Simulation summary

rock-salt ScS by DFT-LDA => net magnetic moment μ 0.0 Bohr magnetons per atom
Ca2TeO5 (C2/c) by r2SCAN meta-GGA => net magnetic moment μ 0.0 Bohr magnetons per atom
SnIn2ZnSb4 (I-42m) by r2SCAN+rVV10 => shear modulus μ 24.4 GPa, tensile modulus 63 GPa
CdMg2O3 (P-3m1) by HSE06 hybrid DFT => computed smallest valence-to-conduction band separation at the same k-point 3.83 eV, ρ 5.49 g cm⁻³, energy relative to competing phases 55 meV per atom
Ca5P8 (C2/m) by r2SCAN meta-GGA => shear modulus μ 42 GPa, tensile modulus 100 GPa
Si5O25P6 (R-3) by the RPA on the volume (on r2SCAN's orbitals) => equilibrium volume V_0 within the random phase approximation (RPA) 11.90 Å³ per atom
Co2CaO4 (I4_1/a) by r2SCAN+U => shear modulus μ 51 GPa, tensile modulus 135 GPa
BaSeF (C2/m) by HSE06 hybrid DFT => computed smallest valence-to-conduction band separation at the same k-point 2.98 eV